Within hybrid DFT (HSE06), the Sc2SnZn2(100) surface (No. 127) (6.8 Å thick) is found to have a N(E) within ~0.2 eV of E_F of 0.529 states/eV per atom. Within hybrid DFT (HSE06), the (010) surface of Hf3ZrC2N2 (C2/m) (6.5 Å film) is found to have a N(E) within ~0.2 eV of E_F of 0.457 states/eV per atom. the Al4Mo(001) surface (No. 87) (10.5 Å thick) was studied in HISS, where its N(E) within ~0.2 eV of E_F equals 0.230 states/eV per atom. RuNi2Cu2 (R-3m) was studied in PBEsol+SOC, where its N(E) within ~0.2 eV of E_F equals 0.873 states/eV per atom. ThZn4 (No. 139) was studied in optPBE-vdW, where its N(E) within ~0.2 eV of E_F equals 0.546 states/eV per atom. Hf3ZrPd2 (P4mm) was studied in DFT (r2SCAN), where its N(E) within ~0.2 eV of E_F equals 0.628 states/eV per atom. Within DFT (LDA), the C3Ta2Y2(001) surface (No. 12) (5.4 Å thick) is found to have a N(E) within ~0.2 eV of E_F of 0.748 states/eV per atom. Within r2SCAN+rVV10, the Al12Ni(001) surface (No. 204) (11.2 Å thick) (remark: doubtful) is found to have a N(E) within ~0.2 eV of E_F of 0.374 states/eV per atom. Within DFT (LDA), the Cu2La3Sn2(100) surface (No. 71) (6.6 Å thick) is found to have a N(E) within ~0.2 eV of E_F of 1.516 states/eV per atom and a largest single-site spin moment (m_max) of 0.000 μ_B. Within BEEF-vdW, the FeNi(101) surface (No. 141) (12.5 Å thick) is found to have a N(E) within ~0.2 eV of E_F of 1.146 states/eV per atom, a degree of spin polarisation around E_F of -73.63 % and a largest single-site spin moment (m_max) of 2.872 μ_B. Within OFR2, MoNbW3 (No. 42) is found to have a N(E) within ~0.2 eV of E_F of 0.443 states/eV per atom. the Al3CrGe2La3(10-10) surface (No. 189) (18.6 Å thick) was studied in hybrid DFT (HSE06), where its N(E) within ~0.2 eV of E_F equals 0.227 states/eV per atom, its degree of spin polarisation around E_F equals -1.64 % and its largest single-site spin moment (m_max) equals 3.866 μ_B. Within DFT (r2SCAN), Cu8In (No. 139) is found to have a N(E) within ~0.2 eV of E_F of 0.304 states/eV per atom. Within WC, the C2GeSZr4(11-20) surface (No. 187) (5.0 Å thick) is found to have a N(E) within ~0.2 eV of E_F of 0.545 states/eV per atom. Within TM, Ba2Ag (P-3m1) is found to have a N(E) within ~0.2 eV of E_F of 1.158 states/eV per atom. Within DFT (r2SCAN), AlFe4Hf5 (No. 123) is found to have a N(E) within ~0.2 eV of E_F of 0.535 states/eV per atom and a largest single-site spin moment (m_max) of 1.305 μ_B. The (110) surface of TaAu5 (C2/m) (11.1 Å film) was studied in DFT (PBEsol), where its N(E) within ~0.2 eV of E_F equals 0.565 states/eV per atom. Within N12, the FeGa3Ge2La3(10-10) surface (No. 189) (12.3 Å thick) (remark: doubtful) is found to have a N(E) within ~0.2 eV of E_F of 0.419 states/eV per atom. Within GAM, the As2IrLa(11-20) surface (No. 166) (10.2 Å thick) is found to have a N(E) within ~0.2 eV of E_F of 0.521 states/eV per atom. the Pd8Pt2Rh(110) surface (No. 12) (11.2 Å thick) was studied in DFT (r2SCAN), where its N(E) within ~0.2 eV of E_F equals 1.923 states/eV per atom. La3NiPd2Sn3 (No. 189) was studied in hybrid DFT (HSE06), where its N(E) within ~0.2 eV of E_F equals 0.220 states/eV per atom. Within DFT (LDA), the (001) surface of BaIr2 (P4332) (6.7 Å film) is found to have a N(E) within ~0.2 eV of E_F of 0.605 states/eV per atom. AgPt3 (No. 166) was studied in HISS, where its N(E) within ~0.2 eV of E_F equals 0.671 states/eV per atom and its Fermi-surface average of v_F equals 6.393 10⁵ m/s. the Ni8V(110) surface (No. 139) (10.4 Å thick) was studied in DFT (PBEsol), where its N(E) within ~0.2 eV of E_F equals 1.238 states/eV per atom, its degree of spin polarisation around E_F equals -39.76 % and its largest single-site spin moment (m_max) equals 0.369 μ_B.